First-principles data

PBEsol gives cubic VNa₃Te₄ [I4̄3m] a formation energy of -0.5 eV/atom.
r²SCAN gives WPt7 [Fm-3m] a formation energy of -0.1 eV/atom.
MS0 gives rhombohedral Ga₂Tl₂S₃Se [R3m] (remark: doubtful: it includes the strain energy of another functional's geometry) a formation energy of -0.3 eV/atom.
vdW-DF-cx predicts that tetragonal Mo₂TiSiN₂ [P4mm] (remark: doubtful: it includes the strain energy of another functional's geometry) has a formation energy of -0.5 eV/atom.
vdW-DF2 gives Sc3Te4 [I-43d] (remark: doubtful: it includes the strain energy of another functional's geometry) a formation energy of -0.8 eV/atom.
r²SCAN gives rhombohedral PdNiCa₂O₆ [R3̄] (R-3 order with 0% unlike pairs) a formation energy of -1.7 eV/atom.
r2SCAN+D3(BJ) gives rhombohedral PdBaCl₆ [R3̄m] a formation energy of -1.5 eV/atom.
HSE06 gives hexagonal Zn₄AuHf [P6/mmm] (remark: doubtful: it includes the strain energy of another functional's geometry) a formation energy of -0.2 eV/atom.
PBEsol+D3(BJ) predicts that AgAuS2 [C2/m] has a formation energy of -0.1 eV/atom.
HSE06+D3(BJ) predicts that TaMo3Se7Te [P3m1] (remark: doubtful: it includes the strain energy of another functional's geometry) has a formation energy of -0.7 eV/atom.
r²SCAN predicts that hexagonal HfLa₂CaO₆ [P6̄m2] has a formation energy of -3.5 eV/atom.
HSE06 gives SrAgZn [P-62m] a formation energy of -0.2 eV/atom.
MACE-MPA-0+D3(BJ) (machine-learned potential) gives rhombohedral In₈As₇Sb [R3] a formation energy of -0.1 eV/atom.
PET-MAD-S 1.6 (machine-learned potential) predicts that HgGe2SnS4 [Cmmm] has a formation energy of -0.2 eV/atom.
SevenNet-l3i5+D3(BJ) (machine-learned potential) gives orthorhombic C₁₆H₈Se₃ [P2₁2₁2₁] a formation energy of 0.1 eV/atom.
PET-OMat-S (machine-learned potential) gives orthorhombic In₃Zn₂MgBa₆ [Immm] a formation energy of -0.3 eV/atom.
PBEsol predicts that orthorhombic FeSbP [Pmn2₁] has a formation energy of -0.3 eV/atom.
r²SCAN predicts that trigonal CuCo₇Ta₃W [P3m1] (remark: doubtful: it includes the strain energy of another functional's geometry) has a formation energy of 0.0 eV/atom.
SevenNet-0+D3(BJ) (machine-learned potential) predicts that Ba2AgSbO6 [I4/m] has a formation energy of -1.8 eV/atom.
MS1 gives Rb2Te5 [C2/m] a formation energy of -0.6 eV/atom.
PET-OMAD-S (machine-learned potential) gives Ta4MoSe10 [R3m] (remark: doubtful: it includes the strain energy of another functional's geometry) a formation energy of -0.8 eV/atom.
PBEsol predicts that LiGa3As2Se2 [P-4m2] has a formation energy of -0.6 eV/atom.
r²SCAN gives trigonal MgS [P3m1] a formation energy of -1.7 eV/atom. Measurements on MgS (Fm-3m) find a formation enthalpy of -347 kJ/mol (298 K).
HSE06 gives orthorhombic Al₂Co₃B₂ [Cmmm] a formation energy of -0.2 eV/atom.